compound  space group  system  theory  remark  result
NaInSnF6  P312, No. 149  -  LDA  doubtful: it includes the strain energy of another functional's geometry  energy of formation -2.56 eV per atom
Al3GaP2As2  Amm2, No. 38  -  r2SCAN  -  density 3.478 g/cm³; mean distance to the nearest neighbour 2.399 Å; lattice constant a 3.940 Å; lattice constant b 7.880 Å; lattice constant c 11.15 Å; mean distance from P to its 4 nearest neighbours 2.387 Å
D03 Fe3Ga  Fm-3m, No. 225  at a pressure of 6 GPa  rMS-RPBEl  -  net moment 1.67 μB per atom
TiRu2Sn  Fm-3m, No. 225  keeping the ZrRu2Sn lattice  r2SCAN  without LO-TO splitting  top optical phonon 195 cm⁻¹
Al2SSe2  Cc  -2% biaxial strain in the (010) plane  PBEsol  -  lowest optical phonon at the zone centre (negative if imaginary) 66.94 cm⁻¹; mean electronic relative permittivity 5.968; long-wavelength refractive index (mean over directions) 2.443
silver bismuthate (AgBiO3)  C2/m, No. 12  -  HSE06  -  energy of formation -0.50 eV per atom
CaCuNiP2  I-4m2, No. 119  -  PBEsol+DMFT  -  theoretical band gap 0.00 eV
In2GeS  I-42d, No. 122  -  r2SCAN+SOC  -  volume 27.8 Å³ per atom